Simulation summary

Experiment gives NiAl (Pm-3m) a C44 of 112.1 GPa (B2). Calculations on B2 NiAl [Pm-3m, cubic] with HSE yield an elastic modulus C33 of 234 GPa, an elastic modulus C44 of 120 GPa and an elastic modulus C66 of 120 GPa.